Computed values

Al(iPr-amd)(CH₃)* → Al(CH₃)* + iPr-amd* on Al-terminated NiAl(100), iPr-amd: N,N'-diisopropylacetamidinate | r2SCAN+rVV10//rev-vdW-DF2 (remark: this method puts whole depositions too far uphill) | reaction energy for separately adsorbed reactants and products: -0.42 eV
InAl₃As₄ (space group P-43m), Ta interstitial, ordered alloy | DD-RSH-CAM | minimum Ta–Al interatomic distance in charge state +2: 2.71 Å | minimum Ta–Al interatomic distance in charge state +1: 2.63 Å | minimum Ta–Al interatomic distance in charge state 0: 2.63 Å | minimum Ta–Al interatomic distance in charge state -1: 2.60 Å
fully passivated Ge(100)-2×1 with one SH on each dimer atom along one side of the row and one H on each along the other, band of the Si-S stretch of S bonded to Ge and Si (one mode per cell) at the reacting site after the step S-H* + SiMe3(NMe2) → S-SiMe3* + HNMe2, cell area 1.3 nm² | rev-vdW-DF2 (remark: not checked against measurements; the product may have lower forms) | IIR per cell (E ⊥ surface): 23 km/mol
amorphous oxide of In and Zn in the atomic ratio 1:3, O atom (of a hydroxyl; neighbours In at 2.10 Å (which has 6 O), In at 2.20 Å (5 O), In at 2.32 Å (6 O); H at 0.973 Å; 0.97 Å from the defect) at interstitial H (charge +1; as a hydroxyl; nearest metals Zn at 2.3 Å, In at 2.5 Å, In at 2.5 Å, In at 2.7 Å and In at 2.8 Å), broadening = 1 eV, energy calibrated to expt. ZnO peak | r2SCAN with half a core hole (remark: not checked against measurements; a learned potential made the glass) | cross section at the 1st of 2 maxima in the O K-edge NEXAFS spectrum: 1.02 Mb | X-ray absorption cross-section σ at the 2nd of 2 O K-edge peaks: 1.37 Mb
In-Ga-Zn oxide (amorphous, 1:4:1 metal atomic ratio), O atom (bonded to 3 Ga; 2.88 Å from the defect) at interstitial H (charge +1; as a hydroxyl; nearest metals Ga at 2.4 Å, Ga at 2.4 Å, Ga at 2.8 Å, Zn at 2.9 Å and Ga at 3.0 Å) | LAK on r2SCAN geometries (remark: such values missed their lab check; a learned potential made the glass) | C_Q (e²qQ/h) of ¹⁷O: 5.56 MHz
InGaZnO₄ (amorphous), In atom (bonded to 5 O; 3.66 Å from the defect) at interstitial H (charge -1; as H on metal; nearest metals Zn at 1.6 Å, In at 1.9 Å, Zn at 2.5 Å, Ga at 3.5 Å and Ga at 3.5 Å) | HSE06 on r2SCAN geometries (remark: such values missed their lab check, which had only other elements; a learned potential made the glass; usually not the lowest form at this charge; the sign means little, as η is near 1) | nuclear quadrupole interaction constant C_Q(¹¹⁵In): 196 MHz
reaction Rh(cod)(Cp)* → Rh(cyclo[CCHCHCHCH])(cod)* + H* on Rh(211) precovered with 7.3 CO per nm², 1.78 nm² cell, cod: 1,5-cyclooctadiene | rev-vdW-DF2 | transition-state C–H bond length for the bond being broken: 1.62 Å | transition-state imaginary-mode wavenumber with immobile slab atoms, sign dropped: 757 cm-1 | net atomic Bader charges summed over the adsorbate in the transition state: 0.21 e | E_ZPE(TS) − E_ZPE(IS): -0.23 eV
gaseous WH2F, name: fluorodihydridotungsten | binary-encounter-Bethe (BEB) theory on G0W0 levels//ωB97X-D3(BJ) (remark: not checked against measurements) | total electron ionization (EI) cross-section maximum: 7.86 Å² | peak position of the electron-impact ionization cross section: 74 eV
InSb (F-43m) with Mg replacing 1.56% of the In atoms (2.3×10²⁰ cm⁻³), regular array of uncharged dopant atoms, r2SCAN+rVV10-optimized cell of the undoped host, spin-orbit effects omitted | DFT-r2SCAN (remark: not checked against measurements) | Fermi level position below the valence band maximum: 0.125 eV | EC − EF: 0.259 eV
missing O atom near the interface of amorphous Y₂O₃ with amorphous SiO₂, 1.3 Å into the amorphous Y2O3 from interface 1, total charge 0, reaction: among the atoms of the O vacancy + H2, a step that breaks Y-O, Y-H, Y-O and Y-H and forms Y-H, Y-O, Y-H and Y-H | DFT-r2SCAN (remark: one path at one site in one model; an end point may not be fully relaxed; the path dips below its end; not checked against measurements) | ΔE = E_final − E_initial: 0.08 eV
c-Si, S–C defect pair (S_Si–C_Si), global-minimum configuration found for each charge state | DD-r2SCAN | min eig(Pij), elastic dipole tensor, q = +1, EF − E_VBM = 0 (positive for expansion): -16.9 eV | middle principal elastic dipole moment at charge +1, Fermi level at VBM (sign convention: positive expands the crystal): -16.9 eV | maximum principal elastic dipole, charge +1, EF − E_VBM = 0 (positive for expansion): 3.2 eV
(10-10) surface of GaN with one NH₂ bonded to each outermost gallium atom and one H to each outermost nitrogen atom, etch step *NH + HF(g) → F (held as an anion, near the surface but with no covalent bond to it) + *NH-H (HF splitting its H-F bond), 0.99 nm² surface cell | HSE06-D3(BJ)//r2SCAN+rVV10 | theoretical electronic band gap of the thin slab prior to the step, with surface states included: 3.57 eV | E_HOMO − E_vac of the slab before reaction: -5.74 eV | slab conduction band minimum (CBM) including surface states, relative to vacuum, before reaction: -2.17 eV
bixbyite-phase Y₂O₃(111) with a hydroxyl coverage of 3.1 bridging OH per nm², reaction OH* + MeOH → OMe* + H2O (surface group's replacement), 1.94 nm² supercell | r2SCAN+rVV10 (remark: the product isn't quite the equation's) | new Y-O bond length in the product: 2.42 Å
In-Ga-Zn oxide (amorphous, 2:3:1 metal atomic ratio), O atom (of a hydroxyl; neighbours Ga at 1.88 Å (which has 4 O), Ga at 1.95 Å (5 O); H at 1.011 Å; 1.01 Å from the defect) at interstitial H (charge +1; as a hydroxyl; nearest metals Ga at 2.3 Å, Ga at 2.5 Å, Ga at 2.5 Å, Ga at 2.9 Å and Zn at 3.0 Å), broadening = 1 eV, energy calibrated to expt. ZnO peak | LAK with a full core hole on r2SCAN geometries (remark: not checked against measurements; a learned potential made the glass; includes a lasting rearrangement of the glass) | cross section at the 1st of 3 maxima in the O K-edge NEXAFS spectrum: 0.61 Mb | X-ray absorption cross-section σ at the 2nd of 3 O K-edge peaks: 1.30 Mb | absolute height of the 3rd of 3 oxygen K-edge absorption peaks: 1.25 Mb
CH₂CC* → CHCC* + H* step on Al-terminated D0₂₃-ZrAl₃(110) | optB88-vdW//rev-vdW-DF2 (remark: the same calculation in rev-vdW-DF2 missed its lab check) | forward barrier Ea,fwd, referenced to the adsorbed reactant: 1.31 eV
a single C adatom on monolayer 1T-SnS2 | rev-vdW-DF2 (remark: the same calculation in r2SCAN+rVV10 missed its lab check on barriers; the adatom is metastable, as it's lower once it enters or rearranges the surface; it may sink or react before it hops) | minimum activation energy for surface diffusion by hopping: 1.427 eV
zinc-blende GeSi (space group F-43m), Ca substituting for Ge | DFT-HSE06 (remark: not converged with the cell's size; a charge may not be stable; unreliable, as a larger cell changes the relaxation energy greatly) | relaxation energy for hole capture in charge state -2: 0.27 eV
Pca2₁ Hf₀.₅Zr₀.₅O₂ with 12.5% Ga on cation sites, compensated by vacancies on 3.12% of O sites, (001) layer under equibiaxial strain of -2%, one Hf₁₄Zr₁₄Ga₄O₆₂ special quasi-random cell, domain-wall-free switching through Pbcm with oxygen displaced across the cation layers | r2SCAN+rVV10 (remark: includes an atom's hop to another site) | transition-state volume per cation: 32.25 Å^3 | theoretical bandgap (at the transition state): 4.1 eV
Al(CH₃)₂Cl* → Al(CH₃)Cl* + CH₃* on PF₃-precovered (3.3 nm⁻²) Al/Co-terminated CoAl(110), surface cell area 0.91 nm² | harmonic transition-state theory on optB88-vdW//rev-vdW-DF2 (remark: the same calculation in rev-vdW-DF2 missed its lab check on clean surfaces' barriers; may be too fast, as any rise to the separated fragments isn't counted) | log₁₀ of the reaction probability per gas-surface collision at 300 °C, without blocking by the layer: 0.0
wet-etch reaction in which aqueous NH₂O⁻ breaks the Si-Si bond of silicon modeled as a SiH(SiH₃)F-SiH₃ cluster, microsolvated by 3 extra waters, 1 mol/L etchant, associative route | r2SCAN-D4/SMD//B3LYP-D4 (remark: this method missed its lab check) | Gibbs free energy of the reactant complex relative to the separated reactants at 25 °C: 21.8 kJ mol⁻¹ | ΔG for forming the first intermediate, an adduct, from the separate reactants at 25 °C: -33.8 kJ mol⁻¹ | Gibbs free energy of the second intermediate (bond cleaved, new group on the central atom) relative to the separated reactants at 25 °C: 16.1 kJ mol⁻¹ | Gibbs energy ΔG of transition state 3 (silicon–oxygen bond formation) at 25 °C with respect to the reactants at infinite separation: 25.0 kJ mol⁻¹ | Gibbs free energy of intermediate 3 (bond cleaved, new group on the central atom) relative to the separated reactants at 25 °C: 16.9 kJ mol⁻¹ | relative free energy of the product complex (PC) at 25 °C, with the sum of the isolated reactants set to zero: -123.8 kJ mol⁻¹
Mo substituting for Ni at the (101) twin boundary in MnP-type NiSi, 0.99 solute atoms per nm² | r2SCAN + Landauer transport (remark: this method missed its lab check on pure metals' clean boundaries; a lower structure may exist; what a magnetic solute adds depends strongly on the functional; the functionals differ on the solute's moment; may not be converged) | specific resistance for spin-up electrons: 3.73 fΩ m² | AR_↓: 3.58 fΩ m²
cleavage of the Si–C bond in Si(OH)₃-CH₃, a molecular model of low-k organosilicate glass, by the OH⁻ ion in water, 1 M etchant, no further explicit water, associative path | ωB97M-V/SMD//B3LYP-D4 (remark: this method missed its lab check; B3LYP-D4 and ωB97M-V disagree, so the saddle may be misplaced; with so few waters the barrier may be far off) | gas-phase ΔEel part of the activation Gibbs energy at 25 °C: 62.8 kJ mol⁻¹ | ΔΔG‡_solv (continuum model, 25 °C): 49.6 kJ mol⁻¹ | ZPE contribution to ΔG‡ at 25 °C: -5.8 kJ mol⁻¹ | ΔH‡_thermal (25 °C, excl. ZPE): -3.0 kJ mol⁻¹ | contribution of the entropy of activation to ΔG‡ at 25 °C (−TΔS‡): 7.7 kJ mol⁻¹
distorted cubic TaN(100) without adsorbates, Ge atom (in Cl2Ge; bonded to 2 Cl, and to Ta of the surface) of reacted GeCl4 (split into Cl2Ge (on Ta) and 2 × Cl (on Ta)), areal coverage of 0.65 per square nanometer | RPBE ΔSCF on r2SCAN+rVV10 geometries (remark: not checked against measurements; the thin slab distorts; the surface is metastable, as it has a lower form; the slab is probably too thin, so it may be 0.4 eV off; a 3p hole stands in for the 3d one; other products may be lower) | XPS chemical shift of Ge 3d5/2 vs. Ge bonded to 4 Cl in GeCl₄(g) (adsorbate-free surface work function added): -6.46 eV
amorphous oxide of In and Ga in the atomic ratio 2:1, O atom (of a hydroxyl; neighbours In at 2.18 Å (which has 6 O), Ga at 2.24 Å (6 O), In at 2.25 Å (6 O); H at 0.979 Å; 0.98 Å from the defect) at interstitial H (charge +1; as a hydroxyl; nearest metals Ga at 2.6 Å, In at 2.7 Å, In at 2.8 Å, In at 2.8 Å and Ga at 3.1 Å) | r2SCAN with half a core hole (remark: such values missed their lab check; a learned potential made the glass) | O K-edge absorption onset shift relative to the same atom without the defect: 2.47 eV | O K-edge XAS centroid shift vs. the same atom in the defect-free structure: 1.27 eV
wurtzite AlN (space group P6₃mc), Ca–Be defect pair (Ca_Al–Be_Al), charge -1, spin 1/2, about C1 symmetry, nucleus: Ca with 5 N at 2.18 to 2.92 Å, part of the defect, 2.21 Å from the atom with the most spin | DFT-HSE06 (remark: the isotropic part lacks core polarization) | ⁴³Ca Fermi-contact hyperfine constant: -25.5 MHz | anisotropic ⁴³Ca hyperfine constant b (A∥ = a + 2b): -7.75 MHz
amorphous Si₄₀O₇₀ cell representing SiOₓ at x = 1.75, reaction Si-O + HCl → Si-Cl + H-O of one molecule with one Si-O bond, at a typical bond of length 1.62 Å, where the Si under attack has 3 O and 1 Si neighbors and the departing O has 2 Si, at 156° to the bond | rev-vdW-DF2 on r2SCAN+rVV10 geometries (remark: not checked against measurements; the glass is a bond-switching model) | reactant complex energy with respect to the isolated molecule and the empty glass: 1.03 eV
a Si vacancy with added H near the interface of nitrided SiO2 on 4H-SiC(11-20), 2.2 Å into the 4H-SiC from interface 1 | DFT-HSE06 (remark: one site in one model; a broken-symmetry spin state; not checked against measurements) | energy released on binding a free H atom, with the defect in charge state -1 both before and after: 4.48 eV
zinc-blende GaP, vacancy–Zn defect pair (V_P–Zn_Ga), charge +1, spin 1/2, about C3v symmetry, nucleus: Zn with 3 P at 2.30 Å, part of the defect, 4.32 Å from the atom with the most spin | r2SCAN on HSE06 geometries (remark: this charge is never the stable one; the isotropic part lacks core polarization) | isotropic hyperfine coupling constant of ⁶⁷Zn: 2.71 MHz | b(⁶⁷Zn) (hyperfine convention A∥ = a + 2b): 1.03 MHz
HfSiO₄ (space group I4₁/amd), Pt substituting for Si | DD-RSH-CAM | ZPL (e⁻ capture at q = 0): 4.84 eV | E_rel (e⁻ capture at q = 0): 1.71 eV | average vibrational quantum for electron capture by a centre of charge 0: 75 meV | HR factor S, lower limit (e⁻ capture, charge state 0): 22.9 | classical barrier for nonradiative electron capture in the 0 charge state: 1.43 eV | emission peak energy for radiative electron capture in charge state 0: 3.13 eV
In-Ga-Zn oxide (amorphous, 4:1:1 metal atomic ratio), Ga atom (bonded to 4 O at 1.85 to 1.93 Å), sample 6, generated by quenching, no defect introduced | LAK on r2SCAN geometries (remark: such values missed their lab check; a learned potential made the glass; the sign means little, as η is near 1) | C_Q(⁷¹Ga): -16.2 MHz
CoTi (space group Pm-3m), C bound to the Co vacancy, C with 2 Co and 4 Ti neighbors | DFT-r2SCAN (remark: run without spin, though r2SCAN and PBEsol would make the crystal ferromagnetic) | net Bader charge of carbon: -1.65 e | C Bader volume: 10.3 Å^3
gaseous W(CO)5(SMe2)⁺, cation of: pentacarbonyl(dimethyl sulfide)tungsten | ωB97M-V//ωB97X-D3(BJ) | spin multiplicity of the ground state: 2